Calculated properties

β-phase Si3N4 (0001) surface functionalized with fluorine at 6.0 atoms/nm² and NH at 6.0 groups/nm², etch step (*N)2(*NH)SiF + HF(g) + H2O(g) → (*N)2SiF2···*NH2 + H2O(g) (HF adding across the Si-N back bond (to *NH), with H2O as the proton's relay), 1.50 nm² cell / HSE06-D3(BJ)//r2SCAN+rVV10 (remark: one edge is a state of the slab's back) / calculated HOMO–LUMO gap of the thin slab before the step, including surface states 5.01 eV / E_HOMO (slab, before reaction, vs. vacuum) -6.91 eV / vacuum-aligned LUMO level of the starting slab -1.90 eV / calculated E_gap (thin slab, incl. surface states, TS) 5.01 eV / calculated band gap Eg of the thin slab after reaction (surface states included, any gas-phase product removed) 5.01 eV / slab HOMO energy vs. vacuum after reaction, with any gas-phase product removed -7.13 eV
Si(111) with a single hydrogen atom chemisorbed on each first-layer silicon atom, etch step (*Si)SiCl3 + H2O(g) → *SiH + SiCl3(OH)(g) (H2O breaking the last Si-Si back bond), 1.15 nm² cell / HSE06-D3(BJ)//r2SCAN+rVV10 (remark: its k-points omit Γ, so the gap may be too wide) / calculated HOMO–LUMO gap of the thin slab before the step, including surface states 1.86 eV / E_HOMO (slab, before reaction, vs. vacuum) -5.62 eV / vacuum-aligned LUMO level of the starting slab -3.76 eV / calculated E_gap (thin slab, incl. surface states, TS) 1.84 eV / calculated band gap Eg of the thin slab after reaction (surface states included, any gas-phase product removed) 1.85 eV / slab HOMO energy vs. vacuum after reaction, with any gas-phase product removed -5.29 eV
non-crystalline SiO2 bearing 4.1 surface OH groups per nm², reaction O-H* + SiMe(OMe)3 → O-SiMe(OMe)2* + MeOH (first ligand exchange), 1.45 nm² cell / r2SCAN+rVV10 (remark: one patch of a glass that a learned potential made) / calculated HOMO–LUMO gap of the thin slab before reaction (including surface states) 6.21 eV / calculated energy gap of the thin slab including surface states at the reaction's saddle point 5.20 eV / calculated band gap of the thin slab after the reaction step (surface states included, any gas-phase product removed) 5.74 eV
(100)-oriented Si0.5Ge0.5 with a 2×1 surface whose dimer atoms each carry one H, etch step (*Ge)2SiH2 → the surface without it + SiH2(g) (SiH2 leaving; once the site has reacted with 1 H2), at the Si that starts bonded to H at 1.49, H at 1.49, Ge at 2.38 and Ge at 2.38 Å, whose 2.38 Å bond breaks, 1.22 nm² cell / HSE06-D3(BJ)//r2SCAN+rVV10 (remark: its k-points omit Γ, so the gap may be too wide; one random arrangement of the alloy) / calculated HOMO–LUMO gap of the thin slab before the step, including surface states 2.12 eV / E_HOMO (slab, before reaction, vs. vacuum) -5.27 eV / vacuum-aligned LUMO level of the starting slab -3.15 eV / calculated band gap Eg of the thin slab after reaction (surface states included, any gas-phase product removed) 1.06 eV / slab HOMO energy vs. vacuum after reaction, with any gas-phase product removed -5.34 eV / lowest unoccupied eigenvalue of the reacted slab, referenced to the vacuum level, with no gas-phase products present -4.29 eV
Ge(111) with a single hydrogen atom chemisorbed on each first-layer germanium atom, etch step (*Ge)GeF3 + HF(g) → *GeH + GeF4(g) (HF breaking the last Ge-Ge back bond; once the site has reacted with 2 HF), 1.25 nm² cell / HSE06-D3(BJ)//r2SCAN+rVV10 (remark: its k-points omit Γ, so the gap may be too wide) / calculated HOMO–LUMO gap of the thin slab before the step, including surface states 1.85 eV / E_HOMO (slab, before reaction, vs. vacuum) -5.63 eV / vacuum-aligned LUMO level of the starting slab -3.78 eV